DFT results

galena (PbS) in Fm-3m; DFT-r2SCAN; net magnetic moment μ: 0.00 μ_B/atom
orthorhombic Ba3Sn4Bi in Cmc21, No. 36; r2SCAN+rVV10; net magnetic moment μ: 0.00 μ_B/atom
monoclinic Ho2Re2C3 in C2/m, No. 12; DFT-PBEsol (remark: 4f moments left out); net magnetic moment μ: 0.00 μ_B/atom
Ti4Zn3Al in Pmmm; DFT-r2SCAN; net magnetic moment μ: 0.00 μ_B/atom
AuIrSe4 in P2/m; DFT-r2SCAN; net magnetic moment μ: 0.00 μ_B/atom
monoclinic NbO2F in Cc, No. 9; DFT-r2SCAN; net magnetic moment μ: 0.00 μ_B/atom
cubic PtSnSe in P213, No. 198; vdW-DF3-opt2; net magnetic moment μ: 0.00 μ_B/atom
tetragonal Y2SiTe in I41/amd, No. 141; r2SCAN+rVV10; net magnetic moment μ: 0.00 μ_B/atom